NaBiTc2O6 (R3) by HSE -> volume 11.9 Å³/atom